With r²SCAN+U, we obtain for hexagonal BaSr3Mn4O12 in #187 a B/G of 1.72, a longitudinal sound velocity vL of 6.55 km s⁻¹, a transverse elastic wave velocity vt of 3.75 km s⁻¹, an average sound speed v_avg of 4.16 km s⁻¹, a Debye temperature θD of 542 K and a minimum lattice contribution to the thermal conductivity of 1.5 W/mK.